## stannite Ag2ZnSiSe4 in I-42m, (110) face
DFT-r2SCAN results
remark: perhaps lowered by a distortion
surface energy: 0.36 J/m2

## PF3 in Pnma, (102) face
r2SCAN+rVV10 results
remark: perhaps lowered by a distortion
surface energy: 0.08 J/m2

## RuP4 in C2/c, (10-2) face
DFT-r2SCAN results
surface energy: 1.25 J/m2

## LiSr6Mg23 in Fm-3m, (100) face
DFT-r2SCAN results
surface energy: 0.64 J/m2